First-principles data

According to r2SCAN+rVV10, C₉H₁₀O₂ [P2₁, No. 4] has a hole mass along the b-axis of 1.6 mₑ, a valence-band hole effective mass at an angle of 5° to a of 4.6 mₑ and a m_h at 5° to the (001) plane normal of 20 mₑ.